At the r²SCAN+rVV10 level, CsCaBi (P4/nmm) shows a NN Ca–Bi separation of 3.22 angstrom and a NN Cs–Bi separation of 3.94 angstrom.

According to r²SCAN+rVV10, orthorhombic La6MnSb15 (Imm2) has a NN Mn–Sb separation of 2.66 angstrom, a Sb–Sb nearest-neighbor distance of 2.94 angstrom and a NN La–Sb separation of 3.27 angstrom.

According to DFT (r2SCAN), orthorhombic TiTa14Nb (Cmmm) has a NN Ta–Nb separation of 2.84 angstrom, a Ta–Ta nearest-neighbor distance of 2.84 angstrom and a NN Ti–Ta separation of 2.86 angstrom.

At the r²SCAN+rVV10 level, tetragonal ordered Hg0.5Zn0.5Cl (I4/mcm) shows a NN Zn–Cl separation of 2.28 angstrom and a Hg–Hg nearest-neighbor distance of 3.03 angstrom.

According to DFT (r2SCAN), FeNbN (P4/nmm) has a NN Fe–N separation of 2.05 angstrom and a NN Nb–N separation of 2.17 angstrom.

According to DFT (r2SCAN), orthorhombic SrAg (Pnma) has an Ag–Ag nearest-neighbor distance of 2.88 angstrom and a NN Sr–Ag separation of 3.33 angstrom.

According to r²SCAN+rVV10, tetragonal Cu2MnSiTe4 (I-42m) has a NN Cu–Te separation of 2.55 angstrom, a NN Si–Te separation of 2.55 angstrom and a NN Mn–Te separation of 2.73 angstrom.

According to DFT (r2SCAN), tetragonal V5GaSi2 (I4/mcm) has a Si–Si nearest-neighbor distance of 2.34 angstrom, a NN V–Si separation of 2.43 angstrom and a NN V–Ga separation of 2.57 angstrom.

According to DFT (r2SCAN), LaCuAl5 (P4/mmm) has a NN Cu–Al separation of 2.56 angstrom, an Al–Al nearest-neighbor distance of 2.69 angstrom and a NN La–Al separation of 3.08 angstrom.

According to r²SCAN+rVV10, Rb2GdTmS4 (P-3m1) has a NN Tm–S separation of 2.73 angstrom, a NN Gd–S separation of 2.78 angstrom and a NN Rb–S separation of 3.29 angstrom.

At the DFT (r2SCAN) level, tetragonal Mn3Co4Al (I4/mmm) shows a NN Mn–Co separation of 2.43 angstrom and a NN Co–Al separation of 2.47 angstrom.

According to r²SCAN+U, cubic SrMnO3 (Pm-3m) has a NN Mn–O separation of 1.90 angstrom and a NN Sr–O separation of 2.69 angstrom.

At the DFT (r2SCAN) level, tetragonal Nb5Ru10AlB4 (P4/m) shows a NN Ru–B separation of 2.14 angstrom, a NN Ru–Al separation of 2.58 angstrom, a NN Nb–Ru separation of 2.62 angstrom and a NN Nb–B separation of 2.64 angstrom.

According to DFT (r2SCAN), La2Y (R-3m) has a NN La–Y separation of 3.70 angstrom.

At the DFT (r2SCAN) level, tetragonal ZrNb2W (P4/mmm) shows a NN Nb–W separation of 2.78 angstrom and a NN Zr–Nb separation of 3.01 angstrom.

According to r²SCAN+rVV10, orthorhombic NaAs4O6Br (Pnma) has a NN As–O separation of 1.78 angstrom, a NN Na–O separation of 2.47 angstrom and a NN Na–Br separation of 3.06 angstrom.

According to DFT (r2SCAN), orthorhombic Sc3Zn (Immm) has a NN Sc–Zn separation of 2.83 angstrom.

At the DFT (r2SCAN) level, hexagonal La3CrIn3Ge2 (P-62m) shows a NN Cr–In separation of 2.92 angstrom, a NN In–Ge separation of 2.94 angstrom and a NN La–Cr separation of 3.11 angstrom.

According to DFT (r2SCAN), Ti4Co5Zn (P4/mmm) has a NN Ti–Co separation of 2.51 angstrom and a NN Co–Zn separation of 2.54 angstrom.

According to DFT (r2SCAN), orthorhombic Ti6TaIr5 (Immm) has a NN Ti–Ir separation of 2.64 angstrom and a NN Ti–Ta separation of 2.69 angstrom.

According to DFT (r2SCAN), tetragonal SrY2PdO5 (P4/mbm) has a NN Pd–O separation of 1.98 angstrom, a NN Y–O separation of 2.19 angstrom and a NN Sr–O separation of 2.88 angstrom.

According to DFT (r2SCAN), LaAl4Am3O12 (C2) has a NN Al–O separation of 1.88 angstrom, a NN Am–O separation of 2.39 angstrom and a NN La–O separation of 2.42 angstrom.

According to DFT (r2SCAN), cubic Ba2MgTaO6 (Fm-3m) has a NN Ta–O separation of 1.99 angstrom, a NN Mg–O separation of 2.11 angstrom and a NN Ba–O separation of 2.90 angstrom.

At the DFT (r2SCAN) level, monoclinic ordered Ba0.5Sr1.5NpN3 (C2/m) shows a NN Np–N separation of 2.03 angstrom, a NN Sr–N separation of 2.44 angstrom and a NN Ba–N separation of 2.70 angstrom.

At the DFT (r2SCAN) level, Hf2Rh6C (Fm-3m) shows a NN Rh–C separation of 2.02 angstrom and a NN Hf–Rh separation of 2.82 angstrom.

At the DFT (r2SCAN) level, cubic AgPt2S4 (Fd-3m) shows a NN Pt–S separation of 2.42 angstrom and a NN Ag–S separation of 2.50 angstrom.

At the DFT (r2SCAN) level, MgHf3Co8 (P3m1) shows a Co–Co nearest-neighbor distance of 2.38 angstrom, a NN Hf–Co separation of 2.79 angstrom and a NN Mg–Co separation of 2.83 angstrom.

According to DFT (r2SCAN), monoclinic Rb2La2CeO6 (C2/m) has a NN Ce–O separation of 2.23 angstrom, a NN La–O separation of 2.40 angstrom and a NN Rb–O separation of 2.98 angstrom.

According to r²SCAN+rVV10, monoclinic YInSe3 (P21/m) has a NN In–Se separation of 2.59 angstrom and a NN Y–Se separation of 2.82 angstrom.

According to DFT (r2SCAN), monoclinic Ag2ReF7 (C2/c) has a NN Re–F separation of 1.95 angstrom and a NN Ag–F separation of 2.42 angstrom.

At the DFT (r2SCAN) level, Yb(HF)(BF4)2F (P21/m) shows a NN H–F separation of 0.96 angstrom, a NN B–F separation of 1.35 angstrom and a NN Yb–F separation of 2.12 angstrom.

According to r²SCAN+rVV10, tetragonal AgZnTe2 (I-42d) has a NN Zn–Te separation of 2.61 angstrom and a NN Ag–Te separation of 2.72 angstrom.